SrZnOTe in P6$_{3}$mc, #186 / HISS / electron effective mass m* 0.23 m₀
alpha-zirconium nitride chloride, free-standing 2D crystal, 3-layer / LDA / electron effective mass m* 0.32 m₀
Cs$_{2}$PoCl$_{2}$Br$_{4}$ in I4/mmm, #139 / r2SCAN+SOC / electron effective mass m* 1.61 m₀
trigonal potassium hexahydridosilicate / LDA / electron effective mass m* 0.43 m₀
Cd3HgSeS3 in Amm2 / r²SCAN / electron effective mass m* 0.09 m₀
La$_{2}$SeF$_{2}$Cl$_{2}$ in R$\bar{3}$m, #166, free-standing 2D crystal, 1 monolayer / HISS / electron effective mass m* 0.47 m₀
monoclinic gallium telluride in C2/m, #12, free-standing 2D crystal, 1 monolayer / rev-vdW-DF2 / electron effective mass m* 0.30 m₀
cadmium bromide in R$\bar{3}$m, #166 / r2SCAN+rVV10 / electron effective mass m* 0.28 m₀
Ga$_{3}$Al$_{2}$P$_{4}$Sb in R3m, #160 / r²SCAN (remark: doubtful) / electron effective mass m* 0.21 m₀
InAl$_{4}$N$_{4}$Sb in I$\bar{4}$, #82 / HSE06 (remark: doubtful) / electron effective mass m* 0.31 m₀
Zr$_{3}$S$_{2}$Se$_{4}$ in C2/m, #12, free-standing 2D crystal, 2-layer / r2SCAN+D3(BJ) (remark: doubtful) / electron effective mass m* 0.45 m₀
SnGe2SiSe4S4 in P2 / r²SCAN / electron effective mass m* 0.67 m₀
Cu$_{4}$Hg$_{2}$Si$_{2}$Te$_{3}$S$_{5}$ in Pm, #6 / r²SCAN (remark: doubtful: the gap is so narrow that the bands may be inverted) / electron effective mass m* 0.16 m₀
Al$_{2}$SiSe in I$\bar{4}$2d, #122 / MS-PBEl / electron effective mass m* 0.37 m₀
NbCoSi in F$\bar{4}$3m, #216 / OFR2 / electron effective mass m* 0.23 m₀
Cd4HgS4Te in Imm2 / HSEsol / electron effective mass m* 0.11 m₀